- ZrTi3Si2Ge2 (Pm): GGA-PBEsol room-temperature resistivity 19.9 micro-ohm cm
- Ta2MoSi (Ama2): GGA-PBEsol room-temperature resistivity 79.4 micro-ohm cm
- CoCuAl2 (Fm-3m): r²SCAN room-temperature resistivity 9.9 micro-ohm cm
- Ni2GaAl (P63/mmc): r²SCAN room-temperature resistivity 6.9 micro-ohm cm
- Ti2TaCu6 (P6/mmm): GGA-PBEsol room-temperature resistivity 17.9 micro-ohm cm
- AgCuSn (Cc), on the lattice of AgCuAl: GGA-PBEsol room-temperature resistivity 7.4 micro-ohm cm
- Ti2RhPdGa2 (P-6m2): r²SCAN room-temperature resistivity 29.8 micro-ohm cm
- CaTiNi2 (P4/mmm): GGA-PBEsol room-temperature resistivity 18.9 micro-ohm cm
- TiNbC (I41md): r²SCAN room-temperature resistivity 36.2 micro-ohm cm
- CdLaZnIn2 (I4mm): r²SCAN room-temperature resistivity 22.6 micro-ohm cm
- AgCu2Sn (I-4m2), on the lattice of AgCu2Al: GGA-PBEsol room-temperature resistivity 4.0 micro-ohm cm
- Ru2Cu (P63/mmc): r²SCAN room-temperature resistivity 22.3 micro-ohm cm